First-principles data

Compound, System, Method, Remark, Result
otherwise clean Si (001)-2×1 surface with −3.0% in-plane lattice strain, "reaction SiH2Cl* → SiH2* + Cl* (decomposition of an adsorbed fragment; the group's Cl moves to a surface Si atom that is three or more bonds from its site, and its Si atom bonds to a surface Si atom that is two bonds from its site) at the two atoms of one dimer (Si-SiH2Cl and Si-Cl), 2.22 nm² surface cell", r2SCAN+rVV10, -, TS distance between the Cl and Si atoms that become bonded 2.32 Å; d(Si–Si) at the TS (bond formed) 3.03 Å; d(Si–Cl) at the TS (bond cleaved) 2.40 Å; lower bound on the imaginary frequency of the transition state 139 cm-1
a-SiO2 (4.1 Si-CH3/nm²), "reaction HfCl4 → HfCl3* + Cl*, 1.45 nm² supercell", r2SCAN+rVV10, an unconfirmed saddle; one patch of a glass that a learned potential made; the slab may have a lower form, Cl–Si separation at the saddle point for the bond that forms 2.32 Å; dTS(Si–O) of the bond cleaved in the reaction 2.17 Å; lower bound on the imaginary frequency of the transition state 120 cm-1